Relaxed structures from a DFT study of these cases:
- a 2-atom Bi cluster on bare TiC(100)
- a single Bi adatom on bare TiC(100)
- a 3-atom Bi cluster on bare TiC(100)
- a 4-atom Bi cluster on bare TiC(100)
- a 5-atom Bi cluster on bare TiC(100)
- a 6-atom Bi cluster on bare TiC(100)

They can include metastable forms and reference structures, such as a clean host or a free molecule. Learned potentials proposed many of the starting structures, and made any amorphous part.

A slab (Bi3C52Ti52), relaxed in r2SCAN+rVV10 with the first 52 atoms held:
107
Lattice="11.0156 0 0 0 11.0156 0 0 0 25" pbc="T T F"
C 0 0 2
Ti 2.118 0.424 2
C 4.237 0.847 2
Ti 6.355 1.271 2
C 8.474 1.695 2
Ti 10.592 2.118 2
C 1.695 2.542 2
Ti 3.813 2.966 2
C 5.932 3.389 2
Ti 8.05 3.813 2
C 10.168 4.237 2
Ti 1.271 4.66 2
C 3.389 5.084 2
Ti 5.508 5.508 2
C 7.626 5.932 2
Ti 9.745 6.355 2
C 0.847 6.779 2
Ti 2.966 7.202 2
C 5.084 7.626 2
Ti 7.202 8.05 2
C 9.321 8.474 2
Ti 0.424 8.897 2
C 2.542 9.321 2
Ti 4.66 9.745 2
C 6.779 10.168 2
Ti 8.897 10.592 2
Ti 0 0 4.16
C 2.118 0.424 4.16
Ti 4.237 0.847 4.16
C 6.355 1.271 4.16
Ti 8.474 1.695 4.16
C 10.592 2.118 4.16
Ti 1.695 2.542 4.16
C 3.813 2.966 4.16
Ti 5.932 3.389 4.16
C 8.05 3.813 4.16
Ti 10.168 4.237 4.16
C 1.271 4.66 4.16
Ti 3.389 5.084 4.16
C 5.508 5.508 4.16
Ti 7.626 5.932 4.16
C 9.745 6.355 4.16
Ti 0.847 6.779 4.16
C 2.966 7.202 4.16
Ti 5.084 7.626 4.16
C 7.202 8.05 4.16
Ti 9.321 8.474 4.16
C 0.424 8.897 4.16
Ti 2.542 9.321 4.16
C 4.66 9.745 4.16
Ti 6.779 10.168 4.16
C 8.897 10.592 4.16
C 0.001 -0.001 6.32
Ti 2.125 0.417 6.29
C 4.242 0.846 6.311
Ti 6.356 1.27 6.291
C 8.473 1.695 6.314
Ti 10.589 2.124 6.289
C 1.698 2.546 6.318
Ti 3.819 2.967 6.293
C 5.935 3.39 6.314
Ti 8.044 3.813 6.292
C 10.169 4.238 6.327
Ti 1.269 4.665 6.312
C 3.388 5.085 6.33
Ti 5.511 5.508 6.293
C 7.622 5.931 6.316
Ti 9.745 6.357 6.304
C 0.845 6.779 6.348
Ti 2.965 7.201 6.308
C 5.086 7.626 6.317
Ti 7.197 8.049 6.293
C 9.322 8.473 6.327
Ti 0.422 8.893 6.313
C 2.54 9.32 6.33
Ti 4.665 9.745 6.293
C 6.778 10.168 6.316
Ti 8.894 10.592 6.294
Ti 11.012 0.044 8.381
Ti 4.249 0.85 8.388
Ti 8.467 1.692 8.391
Ti 1.72 2.504 8.378
Ti 5.934 3.384 8.395
Ti 10.125 4.231 8.407
Ti 3.429 5.087 8.413
Ti 7.621 5.931 8.397
Ti 5.084 7.626 8.397
Ti 9.277 8.468 8.406
Ti 2.58 9.33 8.414
Ti 6.777 10.172 8.396
C 2.136 0.441 8.481
C 6.358 1.271 8.497
C 10.585 2.108 8.492
C 3.837 2.955 8.482
C 8.047 3.811 8.494
C 1.277 4.664 8.5
C 5.51 5.506 8.501
C 9.719 6.35 8.502
Ti 0.843 6.778 8.461
C 2.987 7.208 8.494
C 7.199 8.051 8.496
C 0.429 8.896 8.5
C 4.665 9.747 8.498
C 8.882 10.6 8.495
Bi 1.169 4.33 10.774
Bi 0.21 9.165 10.774
Bi 1.302 6.869 12.12

A slab (Bi3C52Ti52), relaxed in RPBE with the first 52 atoms held:
107
Lattice="11.0156 0 0 0 11.0156 0 0 0 25" pbc="T T F"
C 0 0 2
Ti 2.118 0.424 2
C 4.237 0.847 2
Ti 6.355 1.271 2
C 8.474 1.695 2
Ti 10.592 2.118 2
C 1.695 2.542 2
Ti 3.813 2.966 2
C 5.932 3.389 2
Ti 8.05 3.813 2
C 10.168 4.237 2
Ti 1.271 4.66 2
C 3.389 5.084 2
Ti 5.508 5.508 2
C 7.626 5.932 2
Ti 9.745 6.355 2
C 0.847 6.779 2
Ti 2.966 7.202 2
C 5.084 7.626 2
Ti 7.202 8.05 2
C 9.321 8.474 2
Ti 0.424 8.897 2
C 2.542 9.321 2
Ti 4.66 9.745 2
C 6.779 10.168 2
Ti 8.897 10.592 2
Ti 0 0 4.16
C 2.118 0.424 4.16
Ti 4.237 0.847 4.16
C 6.355 1.271 4.16
Ti 8.474 1.695 4.16
C 10.592 2.118 4.16
Ti 1.695 2.542 4.16
C 3.813 2.966 4.16
Ti 5.932 3.389 4.16
C 8.05 3.813 4.16
Ti 10.168 4.237 4.16
C 1.271 4.66 4.16
Ti 3.389 5.084 4.16
C 5.508 5.508 4.16
Ti 7.626 5.932 4.16
C 9.745 6.355 4.16
Ti 0.847 6.779 4.16
C 2.966 7.202 4.16
Ti 5.084 7.626 4.16
C 7.202 8.05 4.16
Ti 9.321 8.474 4.16
C 0.424 8.897 4.16
Ti 2.542 9.321 4.16
C 4.66 9.745 4.16
Ti 6.779 10.168 4.16
C 8.897 10.592 4.16
C 11.013 0.005 6.34
Ti 2.121 0.423 6.312
C 4.237 0.846 6.343
Ti 6.354 1.268 6.315
C 8.473 1.689 6.339
Ti 10.588 2.114 6.318
Ti 3.817 2.96 6.318
C 5.932 3.383 6.337
Ti 8.045 3.807 6.314
Ti 1.269 4.661 6.332
Ti 5.509 5.503 6.314
Ti 9.745 6.358 6.349
Ti 2.966 7.205 6.35
Ti 7.208 8.055 6.319
Ti 0.424 8.904 6.323
Ti 4.663 9.746 6.319
C 6.779 10.166 6.342
Ti 8.894 10.598 6.315
C 1.694 2.546 6.359
C 10.171 4.239 6.369
C 3.387 5.084 6.37
C 7.628 5.928 6.351
C 0.848 6.778 6.38
C 5.085 7.626 6.353
C 9.32 8.474 6.355
C 2.542 9.324 6.356
Ti 11.01 0.009 8.437
Ti 4.245 0.844 8.447
Ti 8.462 1.686 8.444
Ti 1.702 2.505 8.444
Ti 5.937 3.372 8.436
Ti 7.592 5.909 8.447
Ti 5.128 7.63 8.45
Ti 6.776 10.172 8.445
Ti 10.124 4.191 8.469
Ti 3.443 5.058 8.473
C 5.535 5.486 8.547
C 9.732 6.36 8.543
Ti 0.837 6.837 8.511
C 2.978 7.212 8.544
Ti 9.32 8.521 8.463
C 0.413 8.941 8.546
Ti 2.533 9.364 8.463
C 2.117 0.431 8.565
C 6.356 1.263 8.568
C 10.579 2.106 8.572
C 3.829 2.954 8.576
C 8.035 3.78 8.553
C 1.274 4.652 8.611
C 7.188 8.055 8.569
C 4.669 9.761 8.578
C 8.892 10.594 8.567
Bi 9.607 6.389 10.838
Bi 3.083 7.299 10.84
Bi 1.27 4.7 10.92

A slab (Bi3C52Ti52), relaxed in PBEsol with the first 52 atoms held:
107
Lattice="11.0156 0 0 0 11.0156 0 0 0 25" pbc="T T F"
C 0 0 2
Ti 2.118 0.424 2
C 4.237 0.847 2
Ti 6.355 1.271 2
C 8.474 1.695 2
Ti 10.592 2.118 2
C 1.695 2.542 2
Ti 3.813 2.966 2
C 5.932 3.389 2
Ti 8.05 3.813 2
C 10.168 4.237 2
Ti 1.271 4.66 2
C 3.389 5.084 2
Ti 5.508 5.508 2
C 7.626 5.932 2
Ti 9.745 6.355 2
C 0.847 6.779 2
Ti 2.966 7.202 2
C 5.084 7.626 2
Ti 7.202 8.05 2
C 9.321 8.474 2
Ti 0.424 8.897 2
C 2.542 9.321 2
Ti 4.66 9.745 2
C 6.779 10.168 2
Ti 8.897 10.592 2
Ti 0 0 4.16
C 2.118 0.424 4.16
Ti 4.237 0.847 4.16
C 6.355 1.271 4.16
Ti 8.474 1.695 4.16
C 10.592 2.118 4.16
Ti 1.695 2.542 4.16
C 3.813 2.966 4.16
Ti 5.932 3.389 4.16
C 8.05 3.813 4.16
Ti 10.168 4.237 4.16
C 1.271 4.66 4.16
Ti 3.389 5.084 4.16
C 5.508 5.508 4.16
Ti 7.626 5.932 4.16
C 9.745 6.355 4.16
Ti 0.847 6.779 4.16
C 2.966 7.202 4.16
Ti 5.084 7.626 4.16
C 7.202 8.05 4.16
Ti 9.321 8.474 4.16
C 0.424 8.897 4.16
Ti 2.542 9.321 4.16
C 4.66 9.745 4.16
Ti 6.779 10.168 4.16
C 8.897 10.592 4.16
C 11.013 0.005 6.29
Ti 2.121 0.423 6.266
C 4.237 0.846 6.292
Ti 6.354 1.268 6.269
C 8.472 1.689 6.289
Ti 10.588 2.113 6.271
C 1.694 2.545 6.305
Ti 3.818 2.958 6.271
C 5.932 3.383 6.287
Ti 8.043 3.806 6.267
C 10.17 4.237 6.312
Ti 1.269 4.66 6.284
C 3.389 5.083 6.313
Ti 5.51 5.503 6.267
C 7.627 5.928 6.298
Ti 9.743 6.358 6.294
C 0.848 6.78 6.318
Ti 2.967 7.206 6.295
C 5.086 7.627 6.3
Ti 7.208 8.056 6.272
C 9.319 8.475 6.302
Ti 0.424 8.906 6.272
C 2.542 9.325 6.302
Ti 4.663 9.747 6.273
C 6.779 10.166 6.291
Ti 8.893 10.599 6.269
Ti 11.01 0.009 8.345
Ti 1.702 2.505 8.349
Ti 5.936 3.373 8.344
Ti 4.245 0.843 8.353
Ti 8.462 1.687 8.351
C 8.036 3.781 8.45
Ti 10.124 4.192 8.368
Ti 3.443 5.059 8.371
C 5.535 5.487 8.445
Ti 7.593 5.91 8.352
C 9.734 6.36 8.418
Ti 0.837 6.836 8.399
C 2.977 7.211 8.418
Ti 5.127 7.63 8.354
Ti 9.321 8.52 8.365
C 0.413 8.94 8.443
Ti 2.532 9.363 8.365
Ti 6.777 10.172 8.352
C 2.117 0.431 8.456
C 6.355 1.263 8.46
C 10.579 2.107 8.466
C 3.828 2.955 8.47
C 1.274 4.654 8.476
C 7.188 8.054 8.465
C 4.668 9.761 8.473
C 8.891 10.594 8.459
Bi 1.268 4.71 10.738
Bi 9.641 6.385 10.661
Bi 3.054 7.282 10.662

A slab (Bi3C52Ti52), relaxed in RPBE with the first 52 atoms held:
107
Lattice="11.0156 0 0 0 11.0156 0 0 0 25" pbc="T T F"
C 0 0 2
Ti 2.118 0.424 2
C 4.237 0.847 2
Ti 6.355 1.271 2
C 8.474 1.695 2
Ti 10.592 2.118 2
C 1.695 2.542 2
Ti 3.813 2.966 2
C 5.932 3.389 2
Ti 8.05 3.813 2
C 10.168 4.237 2
Ti 1.271 4.66 2
C 3.389 5.084 2
Ti 5.508 5.508 2
C 7.626 5.932 2
Ti 9.745 6.355 2
C 0.847 6.779 2
Ti 2.966 7.202 2
C 5.084 7.626 2
Ti 7.202 8.05 2
C 9.321 8.474 2
Ti 0.424 8.897 2
C 2.542 9.321 2
Ti 4.66 9.745 2
C 6.779 10.168 2
Ti 8.897 10.592 2
Ti 0 0 4.16
C 2.118 0.424 4.16
Ti 4.237 0.847 4.16
C 6.355 1.271 4.16
Ti 8.474 1.695 4.16
C 10.592 2.118 4.16
Ti 1.695 2.542 4.16
C 3.813 2.966 4.16
Ti 5.932 3.389 4.16
C 8.05 3.813 4.16
Ti 10.168 4.237 4.16
C 1.271 4.66 4.16
Ti 3.389 5.084 4.16
C 5.508 5.508 4.16
Ti 7.626 5.932 4.16
C 9.745 6.355 4.16
Ti 0.847 6.779 4.16
C 2.966 7.202 4.16
Ti 5.084 7.626 4.16
C 7.202 8.05 4.16
Ti 9.321 8.474 4.16
C 0.424 8.897 4.16
Ti 2.542 9.321 4.16
C 4.66 9.745 4.16
Ti 6.779 10.168 4.16
C 8.897 10.592 4.16
Ti 2.125 0.418 6.316
C 4.242 0.846 6.339
Ti 6.356 1.27 6.316
C 8.473 1.694 6.342
Ti 10.589 2.124 6.314
C 1.697 2.546 6.347
Ti 3.818 2.967 6.319
C 5.935 3.39 6.342
Ti 8.044 3.813 6.317
Ti 1.269 4.665 6.343
Ti 5.511 5.508 6.318
C 7.622 5.931 6.344
Ti 9.745 6.357 6.33
Ti 2.964 7.201 6.336
C 5.086 7.626 6.345
Ti 7.197 8.049 6.318
Ti 0.422 8.892 6.343
Ti 4.664 9.745 6.318
C 6.778 10.168 6.344
Ti 8.894 10.593 6.319
C 0.001 11.014 6.349
C 10.169 4.238 6.358
C 3.388 5.085 6.359
C 0.845 6.779 6.38
C 9.322 8.473 6.358
C 2.54 9.32 6.36
Ti 11.013 0.041 8.433
Ti 4.248 0.849 8.438
Ti 8.467 1.694 8.443
Ti 1.718 2.506 8.431
Ti 5.934 3.384 8.447
Ti 7.62 5.931 8.447
Ti 5.084 7.626 8.448
Ti 6.777 10.172 8.448
Ti 10.128 4.231 8.462
Ti 3.426 5.085 8.467
Ti 0.842 6.778 8.524
Ti 9.28 8.47 8.462
Ti 2.578 9.329 8.468
C 2.136 0.439 8.553
C 6.358 1.271 8.569
C 10.585 2.109 8.565
C 3.838 2.955 8.554
C 8.046 3.811 8.566
C 1.278 4.663 8.586
C 5.511 5.506 8.572
C 9.716 6.35 8.574
C 2.988 7.208 8.568
C 7.197 8.05 8.567
C 0.429 8.898 8.586
C 4.665 9.747 8.569
C 8.881 10.601 8.567
Bi 1.152 4.306 10.907
Bi 0.184 9.18 10.908
Bi 1.208 6.85 12.354

A slab (Bi3C52Ti52), relaxed in PBEsol with the first 52 atoms held:
107
Lattice="11.0156 0 0 0 11.0156 0 0 0 25" pbc="T T F"
C 0 0 2
Ti 2.118 0.424 2
C 4.237 0.847 2
Ti 6.355 1.271 2
C 8.474 1.695 2
Ti 10.592 2.118 2
C 1.695 2.542 2
Ti 3.813 2.966 2
C 5.932 3.389 2
Ti 8.05 3.813 2
C 10.168 4.237 2
Ti 1.271 4.66 2
C 3.389 5.084 2
Ti 5.508 5.508 2
C 7.626 5.932 2
Ti 9.745 6.355 2
C 0.847 6.779 2
Ti 2.966 7.202 2
C 5.084 7.626 2
Ti 7.202 8.05 2
C 9.321 8.474 2
Ti 0.424 8.897 2
C 2.542 9.321 2
Ti 4.66 9.745 2
C 6.779 10.168 2
Ti 8.897 10.592 2
Ti 0 0 4.16
C 2.118 0.424 4.16
Ti 4.237 0.847 4.16
C 6.355 1.271 4.16
Ti 8.474 1.695 4.16
C 10.592 2.118 4.16
Ti 1.695 2.542 4.16
C 3.813 2.966 4.16
Ti 5.932 3.389 4.16
C 8.05 3.813 4.16
Ti 10.168 4.237 4.16
C 1.271 4.66 4.16
Ti 3.389 5.084 4.16
C 5.508 5.508 4.16
Ti 7.626 5.932 4.16
C 9.745 6.355 4.16
Ti 0.847 6.779 4.16
C 2.966 7.202 4.16
Ti 5.084 7.626 4.16
C 7.202 8.05 4.16
Ti 9.321 8.474 4.16
C 0.424 8.897 4.16
Ti 2.542 9.321 4.16
C 4.66 9.745 4.16
Ti 6.779 10.168 4.16
C 8.897 10.592 4.16
C 0.001 0 6.297
Ti 2.126 0.417 6.269
C 4.242 0.846 6.288
Ti 6.356 1.27 6.27
C 8.474 1.694 6.291
Ti 10.589 2.124 6.268
C 1.698 2.545 6.295
Ti 3.819 2.966 6.272
C 5.935 3.39 6.291
Ti 8.043 3.813 6.27
C 10.168 4.238 6.302
Ti 1.269 4.665 6.29
C 3.389 5.085 6.305
Ti 5.511 5.508 6.272
C 7.622 5.931 6.292
Ti 9.745 6.357 6.28
C 0.845 6.779 6.323
Ti 2.965 7.201 6.284
C 5.086 7.626 6.293
Ti 7.196 8.049 6.271
C 9.32 8.473 6.302
Ti 0.422 8.892 6.291
C 2.542 9.32 6.306
Ti 4.665 9.745 6.272
C 6.778 10.168 6.292
Ti 8.894 10.594 6.272
Ti 11.014 0.041 8.341
Ti 4.248 0.849 8.345
Ti 8.467 1.694 8.349
Ti 1.718 2.507 8.338
C 2.137 0.441 8.449
C 3.839 2.955 8.45
Ti 5.934 3.384 8.352
Ti 10.127 4.231 8.361
C 1.279 4.665 8.441
Ti 3.426 5.085 8.37
Ti 7.621 5.931 8.352
Ti 0.842 6.778 8.42
Ti 5.084 7.625 8.352
Ti 9.279 8.469 8.361
C 0.43 8.896 8.441
Ti 2.577 9.329 8.371
Ti 6.777 10.172 8.352
C 6.358 1.271 8.46
C 10.585 2.109 8.459
C 8.045 3.81 8.456
C 5.511 5.506 8.462
C 9.716 6.349 8.468
C 2.989 7.208 8.459
C 7.197 8.05 8.457
C 4.666 9.747 8.46
C 8.882 10.6 8.462
Bi 1.155 4.334 10.695
Bi 0.198 9.156 10.696
Bi 1.395 6.888 12

A slab (Bi4C52Ti52), relaxed in r2SCAN+rVV10 with the first 52 atoms held:
108
Lattice="11.0156 0 0 0 11.0156 0 0 0 25" pbc="T T F"
C 0 0 2
Ti 2.118 0.424 2
C 4.237 0.847 2
Ti 6.355 1.271 2
C 8.474 1.695 2
Ti 10.592 2.118 2
C 1.695 2.542 2
Ti 3.813 2.966 2
C 5.932 3.389 2
Ti 8.05 3.813 2
C 10.168 4.237 2
Ti 1.271 4.66 2
C 3.389 5.084 2
Ti 5.508 5.508 2
C 7.626 5.932 2
Ti 9.745 6.355 2
C 0.847 6.779 2
Ti 2.966 7.202 2
C 5.084 7.626 2
Ti 7.202 8.05 2
C 9.321 8.474 2
Ti 0.424 8.897 2
C 2.542 9.321 2
Ti 4.66 9.745 2
C 6.779 10.168 2
Ti 8.897 10.592 2
Ti 0 0 4.16
C 2.118 0.424 4.16
Ti 4.237 0.847 4.16
C 6.355 1.271 4.16
Ti 8.474 1.695 4.16
C 10.592 2.118 4.16
Ti 1.695 2.542 4.16
C 3.813 2.966 4.16
Ti 5.932 3.389 4.16
C 8.05 3.813 4.16
Ti 10.168 4.237 4.16
C 1.271 4.66 4.16
Ti 3.389 5.084 4.16
C 5.508 5.508 4.16
Ti 7.626 5.932 4.16
C 9.745 6.355 4.16
Ti 0.847 6.779 4.16
C 2.966 7.202 4.16
Ti 5.084 7.626 4.16
C 7.202 8.05 4.16
Ti 9.321 8.474 4.16
C 0.424 8.897 4.16
Ti 2.542 9.321 4.16
C 4.66 9.745 4.16
Ti 6.779 10.168 4.16
C 8.897 10.592 4.16
Ti 2.12 0.43 6.302
C 4.234 0.851 6.33
Ti 6.358 1.274 6.282
C 8.47 1.694 6.327
Ti 10.586 2.123 6.305
C 1.694 2.538 6.332
Ti 3.821 2.965 6.286
C 5.932 3.391 6.316
Ti 8.045 3.816 6.289
C 10.165 4.235 6.32
Ti 1.271 4.66 6.283
C 3.393 5.086 6.32
Ti 5.513 5.505 6.289
C 7.626 5.93 6.316
Ti 9.737 6.356 6.286
C 0.849 6.783 6.332
Ti 2.972 7.197 6.305
C 5.088 7.627 6.327
Ti 7.2 8.046 6.282
C 9.324 8.47 6.33
Ti 0.422 8.891 6.303
Ti 4.67 9.744 6.29
C 6.779 10.168 6.313
Ti 8.888 10.593 6.29
C 0.002 -0.001 6.352
C 2.541 9.321 6.352
Ti 10.963 0.001 8.419
Ti 4.285 0.858 8.392
Ti 8.427 1.687 8.401
Ti 1.712 2.598 8.404
Ti 5.937 3.398 8.393
Ti 10.157 4.27 8.389
Ti 3.401 5.05 8.389
Ti 7.621 5.923 8.393
Ti 0.83 6.723 8.404
Ti 5.13 7.634 8.401
Ti 9.272 8.463 8.392
Ti 2.595 9.32 8.419
Ti 6.779 10.168 8.383
C 2.127 0.433 8.528
C 6.354 1.273 8.495
C 10.579 2.124 8.469
C 3.823 2.987 8.502
C 8.036 3.815 8.51
C 1.271 4.66 8.463
C 5.522 5.506 8.51
C 9.734 6.334 8.502
C 2.979 7.197 8.468
C 7.204 8.047 8.495
C 0.415 8.888 8.528
C 4.685 9.761 8.494
C 8.872 10.575 8.494
Bi 10.53 2.239 10.731
Bi 3.028 7.082 10.731
Bi 2.102 0.547 10.798
Bi 0.441 8.774 10.798

A slab (Bi4C52Ti52), relaxed in r2SCAN+rVV10 with the first 52 atoms held:
108
Lattice="11.0156 0 0 0 11.0156 0 0 0 25" pbc="T T F"
C 0 0 2
Ti 2.118 0.424 2
C 4.237 0.847 2
Ti 6.355 1.271 2
C 8.474 1.695 2
Ti 10.592 2.118 2
C 1.695 2.542 2
Ti 3.813 2.966 2
C 5.932 3.389 2
Ti 8.05 3.813 2
C 10.168 4.237 2
Ti 1.271 4.66 2
C 3.389 5.084 2
Ti 5.508 5.508 2
C 7.626 5.932 2
Ti 9.745 6.355 2
C 0.847 6.779 2
Ti 2.966 7.202 2
C 5.084 7.626 2
Ti 7.202 8.05 2
C 9.321 8.474 2
Ti 0.424 8.897 2
C 2.542 9.321 2
Ti 4.66 9.745 2
C 6.779 10.168 2
Ti 8.897 10.592 2
Ti 0 0 4.16
C 2.118 0.424 4.16
Ti 4.237 0.847 4.16
C 6.355 1.271 4.16
Ti 8.474 1.695 4.16
C 10.592 2.118 4.16
Ti 1.695 2.542 4.16
C 3.813 2.966 4.16
Ti 5.932 3.389 4.16
C 8.05 3.813 4.16
Ti 10.168 4.237 4.16
C 1.271 4.66 4.16
Ti 3.389 5.084 4.16
C 5.508 5.508 4.16
Ti 7.626 5.932 4.16
C 9.745 6.355 4.16
Ti 0.847 6.779 4.16
C 2.966 7.202 4.16
Ti 5.084 7.626 4.16
C 7.202 8.05 4.16
Ti 9.321 8.474 4.16
C 0.424 8.897 4.16
Ti 2.542 9.321 4.16
C 4.66 9.745 4.16
Ti 6.779 10.168 4.16
C 8.897 10.592 4.16
C -0.001 -0.001 6.312
Ti 2.118 0.418 6.288
C 4.236 0.848 6.334
Ti 6.352 1.268 6.307
C 8.474 1.692 6.322
Ti 10.595 2.115 6.287
C 1.694 2.542 6.345
Ti 3.816 2.962 6.315
C 5.929 3.386 6.333
Ti 8.05 3.813 6.288
C 10.171 4.24 6.333
Ti 1.268 4.664 6.315
C 3.39 5.084 6.345
Ti 5.505 5.511 6.287
C 7.626 5.934 6.322
Ti 9.748 6.358 6.307
C 0.848 6.778 6.334
Ti 2.966 7.208 6.288
C 5.085 7.627 6.312
Ti 7.201 8.049 6.283
C 9.322 8.475 6.322
Ti 0.426 8.899 6.287
C 2.542 9.321 6.311
Ti 4.658 9.742 6.287
C 6.777 10.167 6.322
Ti 8.899 10.593 6.283
Ti 4.216 0.792 8.423
Ti 8.505 1.695 8.389
Ti 1.662 2.49 8.418
Ti 5.968 3.421 8.416
Ti 10.132 4.205 8.416
Ti 3.422 5.136 8.418
Ti 7.595 5.932 8.389
Ti 0.869 6.834 8.423
Ti 5.085 7.638 8.385
Ti 9.32 8.516 8.391
Ti 2.542 9.321 8.386
Ti 6.78 10.126 8.391
Ti 11.014 11.004 8.385
C 2.104 0.402 8.496
C 6.364 1.259 8.462
C 10.578 2.096 8.492
C 3.816 2.963 8.507
C 8.05 3.813 8.476
C 1.268 4.663 8.507
C 5.522 5.53 8.492
C 9.736 6.368 8.462
C 2.979 7.225 8.496
C 7.195 8.06 8.49
C 0.437 8.919 8.488
C 4.647 9.723 8.488
C 8.905 10.582 8.49
Bi 6.447 1.206 10.718
Bi 9.652 6.42 10.718
Bi 3.913 2.889 10.771
Bi 1.17 4.736 10.771

A slab (Bi4C52Ti52), relaxed in r2SCAN+rVV10 with the first 52 atoms held:
108
Lattice="11.0156 0 0 0 11.0156 0 0 0 25" pbc="T T F"
C 0 0 2
Ti 2.118 0.424 2
C 4.237 0.847 2
Ti 6.355 1.271 2
C 8.474 1.695 2
Ti 10.592 2.118 2
C 1.695 2.542 2
Ti 3.813 2.966 2
C 5.932 3.389 2
Ti 8.05 3.813 2
C 10.168 4.237 2
Ti 1.271 4.66 2
C 3.389 5.084 2
Ti 5.508 5.508 2
C 7.626 5.932 2
Ti 9.745 6.355 2
C 0.847 6.779 2
Ti 2.966 7.202 2
C 5.084 7.626 2
Ti 7.202 8.05 2
C 9.321 8.474 2
Ti 0.424 8.897 2
C 2.542 9.321 2
Ti 4.66 9.745 2
C 6.779 10.168 2
Ti 8.897 10.592 2
Ti 0 0 4.16
C 2.118 0.424 4.16
Ti 4.237 0.847 4.16
C 6.355 1.271 4.16
Ti 8.474 1.695 4.16
C 10.592 2.118 4.16
Ti 1.695 2.542 4.16
C 3.813 2.966 4.16
Ti 5.932 3.389 4.16
C 8.05 3.813 4.16
Ti 10.168 4.237 4.16
C 1.271 4.66 4.16
Ti 3.389 5.084 4.16
C 5.508 5.508 4.16
Ti 7.626 5.932 4.16
C 9.745 6.355 4.16
Ti 0.847 6.779 4.16
C 2.966 7.202 4.16
Ti 5.084 7.626 4.16
C 7.202 8.05 4.16
Ti 9.321 8.474 4.16
C 0.424 8.897 4.16
Ti 2.542 9.321 4.16
C 4.66 9.745 4.16
Ti 6.779 10.168 4.16
C 8.897 10.592 4.16
C 0.002 0.005 6.311
Ti 2.112 0.428 6.287
C 4.242 0.842 6.334
Ti 6.355 1.265 6.303
C 8.468 1.695 6.329
Ti 10.597 2.124 6.287
C 1.691 2.544 6.314
Ti 3.805 2.971 6.286
C 5.929 3.385 6.321
Ti 8.054 3.808 6.287
C 10.167 4.238 6.313
Ti 1.267 4.662 6.29
C 3.385 5.083 6.313
Ti 5.502 5.511 6.286
C 7.625 5.933 6.32
Ti 9.746 6.355 6.291
C 0.847 6.777 6.314
Ti 2.962 7.197 6.292
Ti 7.214 8.047 6.322
C 9.323 8.475 6.312
Ti 0.423 8.896 6.279
C 2.546 9.32 6.319
Ti 4.664 9.745 6.311
Ti 8.903 10.594 6.298
C 5.087 7.632 6.353
C 6.775 10.167 6.373
Ti 0.006 0.014 8.384
Ti 4.181 0.887 8.4
Ti 8.518 1.707 8.394
Ti 1.682 2.554 8.392
Ti 5.917 3.429 8.371
Ti 10.169 4.242 8.392
Ti 3.374 5.08 8.388
Ti 7.619 5.882 8.383
Ti 0.846 6.768 8.391
Ti 5.058 7.579 8.427
Ti 9.39 8.497 8.394
Ti 2.493 9.307 8.368
C 2.096 0.44 8.494
C 10.589 2.123 8.498
C 3.792 2.978 8.493
C 8.052 3.819 8.493
C 1.267 4.66 8.498
C 5.493 5.494 8.482
C 9.762 6.338 8.507
C 2.956 7.189 8.5
C 7.212 8.029 8.548
C 0.436 8.901 8.48
Ti 6.835 10.164 8.473
C 8.925 10.605 8.493
C 6.367 1.276 8.552
C 4.652 9.735 8.599
Bi 8.014 7.703 10.734
Bi 6.061 1.518 10.811
Bi 4.035 10.059 10.838
Bi 6.673 9.909 12.227
